KInHf2O6 (P4/mmm), at 5 GPa
functional: GGA-PBEsol
mean atomic volume: 13.1 Å3/atom

Ga6N5P (Cm, #8)
functional: PBEsol+D3
mean atomic volume: 12.6 Å3/atom